First-principles data

At the DFT-r2SCAN level, the (110) surface of RuPdGa2 (P4/mmm) (8.6 Å film) shows a N(E) within ~0.2 eV of E_F of 0.417 states/eV per atom. At the DFT-HSE06 level, the (100) facet of Co2Pt (C2/m, monoclinic) (film 11.6 angstroms in thickness) shows a N(E) within ~0.2 eV of E_F of 0.245 states/eV per atom, a DOS spin polarization near E_F of -7.86 % and a maximum local spin moment of 2.345 μ_B. At the r2SCAN+SOC level, the (110) facet of AgHfZr (P4/mmm, tetragonal) (film 9.0 angstroms in thickness) shows a N(E) within ~0.2 eV of E_F of 1.206 states/eV per atom. According to DFT-HSE06, the (10-10) surface of Zr3Pt2PdZn3 (P-62m) (6.2 Å film) has a N(E) within ~0.2 eV of E_F of 0.597 states/eV per atom. At the HISS level, PPt6Y2 (R-3m, rhombohedral) shows a N(E) within ~0.2 eV of E_F of 0.264 states/eV per atom. According to DFT-HSE06, the (100) facet of Ge2MnSc2 (P4/mbm, tetragonal) (film 13.0 angstroms in thickness) (remark: not the ground state) has a N(E) within ~0.2 eV of E_F of 0.375 states/eV per atom, a DOS spin polarization near E_F of -1.36 % and a maximum local spin moment of 4.433 μ_B. According to DFT-HSE06, AgInSn (R3m, rhombohedral) has a N(E) within ~0.2 eV of E_F of 0.385 states/eV per atom and an average electron speed at the Fermi level of 10.37 10⁵ m/s. At the DFT-PBEsol level, the (10-10) facet of Ge2Pd6S (P-62m, hexagonal) (film 12.0 angstroms in thickness) shows a N(E) within ~0.2 eV of E_F of 0.392 states/eV per atom. At the DFT-PBEsol level, the (101) surface of K2RuCl4Br2 (I4/mmm) (11.4 Å film) shows a N(E) within ~0.2 eV of E_F of 0.641 states/eV per atom, a DOS spin polarization near E_F of -99.91 % and a maximum local spin moment of 1.304 μ_B. According to HISS+SOC, a thin (110)-oriented layer of AuBi (approximately 10 Å thick, with Ag on the outermost Au sites) has a N(E) within ~0.2 eV of E_F of 0.467 states/eV per atom. According to DFT-r2SCAN, In2La6Sb (P-62m, hexagonal) has a N(E) within ~0.2 eV of E_F of 1.099 states/eV per atom. According to DFT-HSE06, the (110) surface of Ru2Ni2Cu (I4/mmm) (3.7 Å film) has a N(E) within ~0.2 eV of E_F of 0.732 states/eV per atom. According to HISS+SOC, a thin (001)-oriented layer of In2ScZn (~7 Å thick ({0001} of the parent hexagonal lattice)) (remark: doubtful) has a N(E) within ~0.2 eV of E_F of 0.465 states/eV per atom. According to HISS, Sc3Pt2Sn3 (P-62m) has a N(E) within ~0.2 eV of E_F of 0.332 states/eV per atom. According to DFT (LDA), CoCrMn2 (P4/mmm, tetragonal) (remark: doubtful) has a N(E) within ~0.2 eV of E_F of 0.737 states/eV per atom, an average electron speed at the Fermi level of 2.110 10⁵ m/s, a DOS spin polarization near E_F of 30.69 % and a maximum local spin moment of 2.048 μ_B. According to DFT-PBEsol, a thin (110)-oriented layer of TeZr3 (~10 Å thick) has a N(E) within ~0.2 eV of E_F of 1.130 states/eV per atom.